Computed values

crystal; symmetry; method; linear absorption coefficient (direct transitions, 589 nm) [per μm]; ideal PCE at 0.5 μm absorber thickness (direct transitions only) [%]
cubic FeMn₃S₄; P4̄3m; r²SCAN shifted to the HSE06 gap; 0.00; 8.1
zinc-blende CuCl; F-43m; r²SCAN shifted to the HSE06 gap; 0.00; 13.7
cubic AgRb₂AsCl₆; Fm3̄m; r²SCAN+rVV10 shifted to the HSE06 gap; 0.00; 1.5
cubic RhMnTiSi; F4̄3m; r²SCAN shifted to the HSE06 gap; 7.8; 19.1